{"compound": "CaTi₂O₄", "space_group": "Cmcm", "system": "Se substituting for O (SeO) (next to 2 Ca and 3 Ti), site fraction 1/24", "method": "SOGGA", "remark": "doubtful: it includes the strain energy of another functional's geometry", "substitutional energy [eV]": 6.04}
{"compound": "ytterbium oxybromide", "space_group": "P4/nmm", "system": "Cl substituting for Br (ClBr), site fraction 1/8", "method": "optB86b-vdW", "remark": "4f levels left out", "calculated energy gap between occupied and unoccupied states [eV]": 4.158}
{"compound": "MnFe₂Ni", "space_group": "P4mm", "method": "DFT (r2SCAN)", "remark": "doubtful: it includes the strain energy of another functional's geometry", "formation energy [eV atom⁻¹]": 0.23}
{"compound": "ScInN2", "space_group": "P3m1", "system": "(11-20) surface, 7.1 Å film", "method": "DFT (r2SCAN)", "electron affinity χ [eV]": 3.27}
{"compound": "MoSi2-type Au₂Al", "system": "Hg substituting for Al (HgAl), site fraction 1/9", "method": "r2SCAN+SOC", "remark": "doubtful: it includes the strain energy of another functional's geometry", "substitutional energy [eV]": 1.73}
{"compound": "Zr2AuZn", "space_group": "I4/mmm", "system": "neutral Zr interstitial, 32-atom cell", "method": "r2SCAN+SOC", "DOS within ~0.4 eV of EF [states/eV per atom]": 0.809}
{"compound": "ScTiMn₄", "space_group": "F4̄3m", "system": "Zr substituting for Sc (ZrSc), site fraction 1/4", "method": "DFT (r2SCAN)", "remark": "doubtful", "substitutional energy [eV]": -0.37}
{"compound": "BaRh₂GaAs (100)", "space_group": "I4mm", "system": "8.4 Å slab", "method": "hybrid DFT (HSE06)", "remark": "doubtful: it includes the strain energy of another functional's geometry", "surface energy [J m-2]": 1.08}
{"compound": "NbW₃ (110)", "space_group": "Fm3̄m", "system": "6.7 Å slab", "method": "MS-PBEl", "DOS within ~0.2 eV of EF [states/eV per atom]": 1.026}
{"compound": "CsGdTe₄ (100)", "space_group": "P4/nbm", "system": "13.5 Å slab", "method": "hybrid DFT (HSE06)", "electron affinity χ [eV]": 3.32}
{"compound": "gittinsite (CaZrSi₂O₇)", "system": "Al substituting for Si (AlSi), site fraction 1/6", "method": "mTASK", "net spin magnetization integrated over the cell [μ_B]": 1, "largest local magnetic moment (spin contribution) [μ_B]": 0.693}
{"compound": "Ta₂Nb₅ (110)", "space_group": "I4/mmm", "system": "4.6 Å slab", "method": "hybrid DFT (HSE06)", "DOS within ~0.2 eV of EF [states/eV per atom]": 1.135}
{"compound": "Ge₂SbSe₃", "space_group": "P2₁/m", "method": "vdW-DF-cx", "remark": "doubtful: it includes the strain energy of another functional's geometry", "formation energy [eV atom⁻¹]": -0.15}
{"compound": "In₂AlGa₃Se₆", "space_group": "Cm", "method": "HSE06+D3", "calculated E_gap [eV]": 1.95}
{"compound": "ReSeTe (001)", "space_group": "F4̄3m", "system": "15.3 Å slab", "method": "DFT (PBEsol)", "E_vac − EF [eV]": 4.66}
{"compound": "Hf₂NbZr₃GeSi₂", "space_group": "Amm2", "method": "DFT (r2SCAN)", "mean nearest-neighbour (NN) distance of niobium for a coordination number of 11 [Å]": 3.033}